{"compound": "Al9Pt4Sc11", "space_group": "#65", "method": "r2SCAN", "resistivity times mean free path along worst axis [×10⁻¹⁶ Ω m²]": 53.2}
{"compound": "V2CuZn", "space_group": "Pmma", "method": "r2SCAN", "resistivity times mean free path along worst axis [×10⁻¹⁶ Ω m²]": 15.6}